Calculated properties

## Ba2YFe3O8 (P4/mmm), at 300 K
r2SCAN+U results
median mean free path (MFP) of heat-conducting phonons: 16 nm
median speed of heat-carrying phonons: 3.1 km s⁻¹
median relaxation time of heat-carrying phonons: 6.5 ps

## TaLaN<sub>3</sub> (Cm, No. 8), evaluated at temperature T = 600 K
r2SCAN results
median mean free path (MFP) of heat-conducting phonons: 16 nm
median speed of heat-carrying phonons: 2.8 km s⁻¹
median relaxation time of heat-carrying phonons: 5.5 ps

## CaAl2Sb2O7 (R32), at 300 K
r2SCAN results
median mean free path (MFP) of heat-conducting phonons: 35 nm
median speed of heat-carrying phonons: 2.7 km s⁻¹
median relaxation time of heat-carrying phonons: 13 ps

## Cu<sub>3</sub>LaS<sub>3</sub> (R-3, No. 148), evaluated at temperature T = 300 K
r2SCAN results
median mean free path (MFP) of heat-conducting phonons: 20 nm
median speed of heat-carrying phonons: 2.4 km s⁻¹
median relaxation time of heat-carrying phonons: 7.1 ps